DFT results

At the DLPNO-CCSD(T)/CBS//B3LYP-D4 plus ωB97M-V/SMD solvation level, the reaction of water with SiH2(SiH3)-Br (a cluster model for silicon previously etched with a halogen) that breaks the Si-Br bond in aqueous solution (3 further explicit waters, in pure water, associative path) (remark: this method missed its lab check; in ωB97M-V/SMD it lies below a neighboring minimum, so is no barrier from that side) shows a ΔG‡ of the second TS (Si–Br scission with H transfer, 25 °C) measured from the separated reactants of 23.0 kJ mol⁻¹.